Formula  Space group  Theory  Heat of formation [eV per atom]  experiment
EuPd2Sb2  P4/nmm, no. 129  r2SCAN  -0.84  -
BaAuAs  P-6m2  r2SCAN+rVV10  -1.07  -
Ta2Ni3Ge  P63/mmc  r2SCAN  -0.36  -
BaMg6Al2  P4/mmm, no. 123  r2SCAN  -0.10  -
2H-CuInO2  -  r2SCAN  -1.33  -
TiMnGe2  Pbam, no. 55  r2SCAN  -0.40  -
EuMgCd  P-62m  r2SCAN  -0.27  -
RbKHgF6  P3m1, no. 156  r2SCAN  -2.00  -
BaNbO3  P63/mmc, no. 194  r2SCAN  -3.04  -
ScPdAl4  Cmcm, no. 63  r2SCAN  -0.57  -
HfCrZn4  F-43m  r2SCAN  -0.13  -
Rb6(PF6)F6  R-3, no. 148  r2SCAN  -2.73  -
NdZnTl  P63/mmc  r2SCAN  -0.44  -
CaIn4  C2/m, no. 12  r2SCAN  -0.35  -
LiSc2Cl6  R3, no. 146  r2SCAN  -2.29  -
Y2FeIn  P4/mmm, no. 123  r2SCAN  -0.22  -
Cu2GeTe2Se  Cmc21  r2SCAN+rVV10  -0.12  -
Ba2CrTiSe6  P-3m1  r2SCAN+rVV10  -1.56  -
Y3Pd8Au  R3m, no. 160  r2SCAN  -0.76  -
Li2SnGeSe4  Cm  r2SCAN+rVV10  -0.77  -
β-AgI  P63mc  r2SCAN+rVV10  -0.25  formation enthalpy -14.9 kcal/mol (hexagonal)
CH5N5O6PbS  P-1, no. 2  r2SCAN+rVV10  -0.41  -
Cs3KBr4  Cmmm  r2SCAN+rVV10  -1.99  -
Nb4NiInC2  P-6m2  r2SCAN  -0.43  -